When 6H-SiC [P63mc] (started as P63mc (form 2)) is calculated with MACE-MPA-0 (machine-learned potential), the energy relative to the R3m structure is 0.19 meV/atom.